Simulation summary

Crystal, Symmetry, System, Functional, "Anisotropic Eliashberg Tc (r2SCAN, with any spin-orbit correction) [K]"
C₂NNbTi₂, "P-3m1, trigonal", spin-orbit: if heavy, anisotropic Eliashberg theory in r²SCAN, 6.1
In₃O, "P-3m1, trigonal", -, anisotropic Eliashberg theory in r²SCAN, 3.8
Ni3Be5, Im-3m, spin-orbit: if heavy, anisotropic Eliashberg theory in r²SCAN, 0.1
NaCaGa4P4, P-3m1, spin-orbit: if heavy, anisotropic Eliashberg theory in r²SCAN, 2.6
N₄NbTi₃, "P3m1, trigonal", -, anisotropic Eliashberg theory in r²SCAN, 9.1
ZrTi6N7, R-3, spin-orbit: if heavy, anisotropic Eliashberg theory in r²SCAN, 5.1
fluorite-type NbH2, Fm-3m, spin-orbit: if heavy, anisotropic Eliashberg theory in r²SCAN, 1.4
Li2PdH3, Immm, spin-orbit: if heavy, anisotropic Eliashberg theory in r²SCAN, 20.1
Cu4AgBe3, P4/mmm, spin-orbit: if heavy, anisotropic Eliashberg theory in r²SCAN, 0.0
LiPd₂Si, "Fm-3m, cubic", spin-orbit: if heavy, anisotropic Eliashberg theory in r²SCAN, 1.2
Nb2V2C3, C2/m, -, anisotropic Eliashberg theory in r²SCAN, 1.4
Al₂GaMoNb₄, "I4/mcm, tetragonal", spin-orbit: if heavy, anisotropic Eliashberg theory in r²SCAN, 8.7